Simulation summary

Compound & Case & Method & Remark & Result \\
\hline
dissociation of adsorbed MoO$_2$I$_2$ into adsorbed MoOI$_2$ and O on O-precovered Mo(110) (10.7 O atoms per nm²) & 1.12 nm² cell & rev-vdW-DF2 & this method missed its lab check on clean surfaces' barriers; the layer rearranges into a higher form than its reference, and a lower one may exist; it may split as it lands; the layer has a lower arrangement that the search missed; the barrier may be far too high, as the path may not begin at the reactant's lowest pose & activation energy from the adsorbed reactant 0.63 eV \\
SiHCl$_3$* → SiHCl$_2$* + Cl* on Mo-precovered, Si-terminated tetragonal MoSi$_2$(112) (19.4 Mo/nm²) & 1.24 nm² cell & harmonic transition-state theory on rev-vdW-DF2 & this method missed its lab check on clean surfaces' barriers; no saddle was found on the path; further bonds break past the saddle & log₁₀ of the surface reaction probability per collision from the gas phase at 300 °C 0.0 \\
Ru(0001) surface with a monolayer of hydrogen adsorbed at fcc hollow sites & Cl atom (bonded to Si; one of 2 alike) of intact adsorbed SiCl2, coverage 0.99 per nm² & r²SCAN+rVV10 & a bond of the surface opens & bonded Cl–Si distance 2.07 Å; height z (z = 0 at the top heavy atom of the adsorbate-free surface) 3.5 Å \\
a-In–Ga–Zn–O with cation ratio In:Ga:Zn = 3:2:1 & In atom (bonded to 6 O; 3.21 Å from the defect) at interstitial H (charge +1; as a hydroxyl; nearest metals Ga at 2.4 Å, Zn at 2.7 Å, In at 2.7 Å, Ga at 2.8 Å and In at 3.2 Å) & r2SCAN & such values missed their lab check, which had only other elements; a learned potential made the glass & ¹¹⁵In quadrupole coupling C_Q (eQV_zz/h) 334 MHz; electric-field-gradient (EFG) asymmetry η 0.08 \\
a-In–Ga–Zn–O with cation ratio In:Ga:Zn = 3:1:1 & O atom (of those within 4 Å) whose 1s level changes most at an O vacancy (charge 0) & LAK ΔSCF on r²SCAN geometries & not checked against measurements; a learned potential made the glass; some sites may ionize in a larger cell; some sites aren't minima in HSE06; some sites include a lasting rearrangement of the glass & O 1s ⟨ΔE$_b$⟩ over the 6 sites with bonds to 3 In (zero at the mean O binding energy of the film without defects) -0.42 eV; average O 1s binding energy of the 4 sites bonded to 3 In and 1 Ga minus the average for O in the defect-free film 0.57 eV; mean O 1s binding energy of the 3 sites bound to 1 In, 1 Ga and 2 Zn minus that of all O atoms in the defect-free film 0.35 eV \\
a-In–Ga–Zn–O with cation ratio In:Ga:Zn = 1:4:1 & O atom (bonded to 1 In and 2 Ga; 3.76 Å from the defect) at an O vacancy holding one H (charge +1; as H on metal; the missing O was bonded to 1 In and 2 Ga; nearest metals Ga at 2.1 Å, In at 2.5 Å, Ga at 2.6 Å, Ga at 3.2 Å and Ga at 3.4 Å) & r2SCAN & such values missed their lab check; a learned potential made the glass & ¹⁷O quadrupolar coupling constant C_Q 5.29 MHz; electric-field-gradient (EFG) asymmetry η 0.05 \\
2H-AlN & C atom occupying a N lattice site adjacent to an Al-site vacancy, net spin 1 μB at charge -1 and 0 μB at charge -2 & HSE06 & one charge is never the lowest (negative U) & charge-state transition level (−/2−) referenced to the VBM 2.39 eV; charge-state transition level (−/2−) under the CBM 3.21 eV \\
4H-SiC & Si-on-C antisite defect adjacent to interstitial O, on the quasi-cubic site of C, net spin 0 μB at charge +2 and 1 μB at charge +1, in a metastable form at charge +2 & r2SCAN & one charge is never the lowest (negative U); such values missed their lab check & FWHM at 0 K of the luminescence from electron capture by a centre of charge +2 0.26 eV \\
bilayer of a-SiO$_2$ on top of a-InGaZnO$_4$ & added F atom (bonded to 1 Ga at 1.91 Å and 1 In at 2.20 Å with an angle of 154°; 6.4 Å into the amorphous InGaZnO4 from the interface) at an O vacancy with added F (charge +1; 6.4 Å into the amorphous InGaZnO4 from the interface) in a stack & r²SCAN ΔSCF on HSE06 geometries & atoms' shifts narrowly missed their lab check; one small model of the interface & F 1s core level to amorphous InGaZnO$_4$ VBM energy separation (calibrated to one measured peak) 683.94 eV \\
aqueous [Ni(NH$_3$)$_5$(H$_2$O)]³⁺/²⁺ couple & - & ωB97M-V/SMD//B3LYP-D4 with 12 explicit outer waters & the method's mean absolute error on like measurements is 0.19 V & standard reduction potential on the SHE scale 1.65 V \\
HfO2 on Si(001) & Si atom (bonded to 2 O at 1.61 to 1.76 Å and 2 Si at 2.33 to 2.35 Å; 2.4 Å from the defect's centre; 0.5 Å into the Si from the interface) at an O vacancy with added H (charge +3; 0.5 Å into the amorphous HfO2 from the interface) in a stack & PBEsol ΔSCF on HSE06 geometries & atoms' shifts narrowly missed their lab check; one small model of the interface; includes a wider rearrangement of the stack; atoms move off their sites; the passivant doesn't stay bonded at the defect; the frozen core made Si's shifts 12% too large in test molecules & Si 2p binding energy shift with respect to the same atom without the defect 0.17 eV; Si 2p initial-state shift referenced to the same atom without the defect 0.12 eV; contribution of final-state screening to the silicon 2p XPS shift compared with the same atom without the defect 0.05 eV \\
regular zinc-oxygen bond near the interface of amorphous Al$_2$O$_3$ on amorphous In$_3$GaZn$_2$O$_8$ & 0.6 Å into the amorphous In3GaZn2O8 from interface 2, total charge 0, reaction: Zn-O + H2 → Zn-H + H-O & HISS & one path at one site in one model; may include a change elsewhere in the stack; the top is that of the reactants' approach, before the bond breaks; the reactants have a lower arrangement; not checked against measurements & forward reaction barrier 0.17 eV \\
Si (001) (2×1 phase, H-capped elsewhere) & band of the rock of GeH3 bonded to Ge (2 modes per cell) at the reacting site after the step Ge2H6(g) → Ge2H5* + H* (at the two atoms of one dimer (bare Si and bare Ge)), 2.4 nm² cell & r²SCAN+rVV10 & the product may have lower forms & ω$_{harm}$ (intensity-weighted mean) 459 1/cm; ν̃_harm with H replaced by ²H 337 1/cm \\
Mn_2 cluster on the clean GaAs(110) surface & lowest form found, unreacted with the surface & rev-vdW-DF2 & the same calculation in r2SCAN+rVV10 missed its lab check; an atom lies within the surface; the heaped form may be barely stable, or a saddle & cluster binding energy per atom vs. separated adatoms on the surface (positive = bound) 0.27 eV; ΔE for detaching one adatom to infinite separation on the surface 0.54 eV; average binding energy per atom of the supported cluster, free-atom reference (positive = bound) 2.42 eV \\
oxygen vacancy (V_O) in the vicinity of the HfO$_2$/Ge(001) interface & 0.4 Å into the amorphous HfO2 from interface 1, the upper (001) face of Ge against HfO2, at a site bonded to 2 Ge + 1 Hf, Fermi level at the VBM of Ge, against O2 molecules & HSE06 & one site in one model; includes a wider rearrangement of the stack; not checked against measurements & defect formation energy in charge state -1 4.11 eV \\
zinc blende Si$_{0.5}$Ge$_{0.5}$ & B atom occupying a Ge lattice site adjacent to a P atom occupying a Ge lattice site, an ordered alloy, charge 0, Cs symmetry, local vibrational mode: the 5th highest of 10 & r2SCAN & - & ν$_{harm}$ 421 1/cm \\